crystal, system, method, remark, result
interstitial Fe in organosilicate glass (SiCOH) with a methyl-to-Si ratio of 1, "charge +1, Fermi level at mid-gap, mean over cells' lowest sites", DFT-r2SCAN, not checked against measurements; the glass is a bond-switching model, solution energy (against bulk Fe) 3.17 eV; solution energy (against a free Fe atom) -1.46 eV
single interstitial B atom in a-Ru70Ta30, "relaxed from the largest voids, mean over sites", RPBE on r2SCAN geometries, not checked against measurements; a learned potential made the glass, solution energy (against bulk B) -0.94 eV; solution energy at the easiest hop's saddle (against bulk B) 0.07 eV